Computed values

| Crystal | Space group | Case | Method | DOS within ~0.2 eV of EF [states/eV per atom] | ⟨vF⟩ [10⁵ m/s] |
|---|---|---|---|---|---|
| Cr2Tl | I4/mmm, no. 139 | +3% biaxial strain in the (001) plane | LDA | 1.010 | 2.778 |